First-principles data

Formula  Functional  Remark  Result
fcc Au(100) on orthorhombic BiInO₃(110)  r²SCAN+rVV10  this method failed a lab check: work of separation  work of separation 0.618 J/m²
interface of AlₓGa₁₋ₓN (x = 0.1875) with AlₓGa₁₋ₓN (x = 0.8125), strained to Al₀.₁₈₇₅Ga₀.₈₁₂₅N (101̄0)  HSE06 + spin-orbit coupling  -  electron barrier from the first layer into the second 0.667 eV; calculated first layer's gap 3.62 eV; calculated second layer's gap 4.70 eV